C₁₁H₁₆O₂ (No. 4) was studied in r2SCAN+rVV10, where its nearest neighbours (C–H) equals 1.09 Å and its nearest neighbours (C–O) equals 1.22 Å.